According to DFT (r2SCAN), PbSiF6 (space group Fm-3m) has a magnetic moment of 0.00 μB/atom.

At the r2SCAN+rVV10 level, Ti5K2O8N2 (space group C2/m) shows a magnetic moment of 0.00 μB/atom.

At the DFT (r2SCAN) level, PbNi3SbS2 (space group R-3m) shows a magnetic moment of 0.00 μB/atom.

According to hybrid DFT (HSE06), RaBa2Th3O9 (space group P-3m1) has a magnetic moment of 0.00 μB/atom.

According to DFT (r2SCAN), VCrBa2O6 (space group Fm-3m) has a magnetic moment of 0.00 μB/atom.

According to DFT (r2SCAN), KCuCoO3 (space group C2/c) has a magnetic moment of 0.00 μB/atom.

According to DFT (r2SCAN), Ho5Ni3Be (space group C2/m) (remark: 4f moments left out) has a magnetic moment of 0.06 μB/atom.

According to DFT (r2SCAN), Mn4Ni4PtCd (space group R-3m) has a magnetic moment of 1.94 μB/atom.

According to r2SCAN+rVV10, ordered Ba0.5Ca0.5Cl2 (space group C2/c) has a magnetic moment of 0.00 μB/atom.

According to DFT-PBE, RhLuLi (space group Pnma) has a magnetic moment of 0.00 μB/atom.

According to DFT (r2SCAN), LaNa2SiO4F (space group I4/mcm) has a magnetic moment of 0.00 μB/atom.

At the hybrid DFT (HSE06) level, TaLaBa2O6 (space group P21/c) shows a magnetic moment of 0.00 μB/atom.